First-principles data

Formula  Symmetry  System  Functional  Remark  Result
Sb_i in a-SiCN:H ([H] = 39 at.%)  -  E$_F$ at midgap  HSE06 on r2SCAN geometries  not checked against measurements; the glass is a bond-switching model  thermodynamically stable charge state 0.00 e
orthorhombic Pca2_1 Hf$_{0.5}$Zr$_{0.5}$O$_2$ with La and Sc on 3.12% and 3.12% of the cation sites and compensating V_O on 1.56% of the O sites  -  σ = 0, single SQS configuration, Hf$_{15}$Zr$_{15}$LaScO$_{63}$  HSE06 on r2SCAN+rVV10 geometries  not checked against measurements  calculated bandgap energy (counting any defect levels) 4.93 eV
second transition state for cleavage of the Si–O bond in the SiO$_2$ cluster model Si(OH)F$_2$-OSiH$_3$ by HF$_2$⁻ in water  -  no further explicit waters, etchant at 1 mol/L, associative path; at this point: Si-O breaks and H transfer  B3LYP-D4/C-PCM  -  interatomic distance r(Si-O) for the bond to the departing group 2.275 angstrom; imaginary frequency (absolute value) 112 1/cm
third transition state in the aqueous oxidation of the Si-Ge bond of Si(OH)3-GeH3 (a cluster model of SiGe) by peracetic acid  -  3 further explicit waters, etchant at 1 mol/L, multistep oxidation; at this point: Ge-O forms, Si-Ge breaks, O-O breaks and H transfer  B3LYP-D4/C-PCM  -  interatomic distance r(Si-Ge) for the bond to the departing group 2.477 angstrom; imaginary frequency (absolute value) 449 1/cm
SiMe3(NHSiMe3) adsorbed on α-cristobalite SiO2(101) with 4.9 Si-CH3 per nm²  -  coverage 0.61 per nm², intact  r2SCAN+rVV10  -  surface deformation energy 0.04 eV; adsorbate deformation energy 0.06 eV; interaction energy of adsorbate and substrate frozen in their adsorbed geometries -0.57 eV; nonlocal dispersion contribution to the adsorption energy -0.43 eV
the aqueous cleavage of the Ge-O bond of GeF3-OGe(OH)3 (a cluster model of GeO2) by HF  -  3 further explicit waters, etchant at 1 mol/L, associative path  ωB97M-V/C-PCM//B3LYP-D4  this method missed its lab check  G(TS5, Ge–O cleavage) − G(separated reactants) at 25 °C -9.8 kJ mol⁻¹; relative free energy of the product complex (PC) at 25 °C, with the sum of the isolated reactants set to zero -50.2 kJ mol⁻¹
wurtzite GaN  P63mc  vacancy of Ga next to interstitial H, charge -2, Cs symmetry, local vibrational mode: the 2nd highest of 4, a bend or wag of H across its bond to N  PBEsol at r2SCAN's lattice  -  harmonic frequency 1004 1/cm
amorphous InGaZnO$_4$ quenched at 3 K/ps  -  O atom (bonded to 1 In, 1 Ga and 1 Zn; 3.40 Å from the defect) at an O vacancy (charge 0; the missing O was bonded to 1 Ga and 2 Zn; nearest metals Ga at 1.4 Å, Zn at 1.8 Å, Zn at 1.9 Å, Ga at 2.9 Å and Ga at 3.0 Å)  r²SCAN  such values missed their lab check; a learned potential made the glass  ¹⁷O NMR quadrupolar coupling parameter C_Q -4.74 MHz; quadrupole asymmetry parameter η 0.74